DFT results

r2SCAN+rVV10 run on BiScO₃(010) deposited on BeS(110) finished: W_sep = 1.41 J m⁻², interface dipole potential step ΔV = -1.94 eV
r2SCAN+rVV10 run on Tl₂HgTeSe (P2₁/m, #11) finished: main component V_zz of the EFG tensor at Hg = 19.9 ×10²¹ V/m², EFG asymmetry parameter η at the Hg site = 0.38, abs(C_Q) for Hg = 186 MHz, max. NQR freq. (Hg) = 95.4 MHz
r2SCAN with spin–orbit coupling run on K₂TcI₂Cl₄ (C2/m, #12) finished: anisotropy constant K = 0.0002 MJ/m³, MAE = 0.0003 meV per magnetic atom
r2SCAN with HSE06 band edges run on SrSnV₂O₈ (C2/c, #15), vanadium antisite on the Sn site, in the growth that favours it most finished: charge-state 0 formation energy (E_F at the VB maximum) = 0.26 eV
r2SCAN run on Ni₇Ir₂Cu₂ (P-1, #2), 193Ir Mössbauer spectrum finished: quadrupole splitting ΔE_Q of Ir = 0.29 mm/s, main component V_zz of the EFG tensor at Ir = 1.88 ×10²¹ V/m², EFG asymmetry parameter η at the Ir site = 0.02
r2SCAN with spin–orbit coupling run on Fe₄NiPd₃ (C2/m, #12) finished: μ_orb of Ni (spins ∥ [0 0 1]) = 0.070 μB
r2SCAN run on Ra₂BiF₈ (Imm2, #44) finished: formation enthalpy = -3.3 eV per atom
r2SCAN run on Zr4IrAu (P4/mmm) finished: abs(C_Q) for Au = 257 MHz, max. NQR freq. (Au) = 128 MHz
r2SCAN run on Sr₂ScGaS₅ (Cmc2₁, #36) finished: single-axis rms displacement u_rms (Sr, 298 K) = 0.104 Å, single-axis rms displacement u_rms (Sc, 298 K) = 0.090 Å, single-axis rms displacement u_rms (Ga, 298 K) = 0.093 Å, single-axis rms displacement u_rms (S, 298 K) = 0.094 Å
r2SCAN+U+rVV10 run on KMnH₂Cl₈ (P-1, #2) finished: magnetization M = 0.2 μB/atom
r2SCAN+U shifted to the HSE06 gap run on NaCaFe₂Si₄O₁₂ (P1, #1) finished: direct optical absorption onset E_onset at 10 μm⁻¹ = 4.41 eV
r2SCAN with spin–orbit coupling run on MnNi2Pd6 (C2/m) finished: orbital magnetic moment of manganese with spins along [0.16 0 1] = 0.011 μB, orbital magnetic moment of nickel with spins along [0.16 0 1] = 0.075 μB, μ_orb of Mn (spins ∥ b) = 0.016 μB
r2SCAN with spin–orbit coupling run on Ba3Fe2MoO9 (P-3m1) finished: orbital magnetic moment of iron with spins along c = 0.020 μB, Fe orbital moment for magnetization along the a axis = 0.019 μB
r2SCAN with spin–orbit coupling run on Sc4Te5S (C2/m), electrons (remark: The undoped crystal's own electrons and holes change the coefficient by 10 μV/K or more up to 10²⁰ per cm³ at 300 K, up to 10²¹ at 600 K and up to 10²¹ at 900 K, and the second set's often at heavier doping and lower temperature too. Those values, of which some even have their sign reversed, hang on the overlap, and on giving electrons and holes the same relaxation time. r2SCAN can close a real gap) finished: Seebeck coefficient α for a doping density of 1e+18/cm³ at 300 K = 12 μV/K, Seebeck coefficient α for a doping density of 1e+19/cm³ at 300 K = 12 μV/K, Seebeck coefficient α for a doping density of 1e+20/cm³ at 300 K = 9 μV/K
r2SCAN run on YIrGa₃ (Pm-3m, #221) finished: main component V_zz of the EFG tensor at Ir = 11.7 ×10²¹ V/m², EFG asymmetry parameter η at the Ir site = 0.00, abs(C_Q) for Ir = 231 MHz, max. NQR freq. (Ir) = 115 MHz
r2SCAN+rVV10 with HSE06 band edges run on cubic ZrO₂(111)/6H SiC(0001)B finished: valence band offset (film relative to the substrate) = -4.00 eV, conduction band offset (film relative to the substrate) = -1.92 eV